Task: estimate the r²SCAN result for substitutional Ti on the Co site at the coincidence-site interface of Si-terminated CoSi2(111) and elemental Ru(0001) (substituting for Co 1.4 Å from the interface plane, one solute atom per 0.86 nm², matched at 7:13 surface cells, rotated by 5.2°, Ru strained by 2% and 2%) (remark: not checked against measurements; an idealized interface, with no sites tried inside the Ru).
Answer: segregation energy from its most stable form, off the lattice sites beside an empty Co site, in bulk CoSi2 (negative if bound) -0.38 eV